First-principles data

SevenNet-0 (machine-learned potential) gives BaAgPO4 (P-421m) a cell volume per atom of 19.8 Å3/atom.

AK13 predicts that Y3ScO6 (R3) (uniaxial strain ∥ [0001]: +1.6%) has an effective mass of electrons of 2.13 m_0.

r²SCAN predicts that Ba5Si (P4/mmm) has an elastic constant C33 of 16.16 GPa, an elastic constant C44 of 6.07 GPa, a Voigt-Reuss-Hill Poisson ratio ν_VRH of 0.326, an isotropic aggregate V_P of 2.202 km s⁻¹, a shear sound speed (polycrystalline) of 1.120 km s⁻¹ and a Debye characteristic temperature from elastic data of 99.26 K.

DFT-LDA gives CrGaB2O6 (R-3) (parallel spin alignment) a cell volume per atom of 8.3 Å3/atom.

GGA-PBEsol predicts that In2AlP3 (Imm2) has a harmonic mean of the directional hole effective masses of 0.223 m_0.

PET-OMat-S (machine-learned potential) predicts that V5RhSi2 (P-4m2) has a formation energy of -0.53 eV/atom.

GGA-PBEsol gives ScIrFeB2 (I-4m2) a formation energy of -0.63 eV/atom.

r²SCAN predicts that Ni2AuCuIn2 (P3m1) (remark: doubtful: it includes the strain energy of another functional's geometry) has a formation energy of -0.03 eV/atom.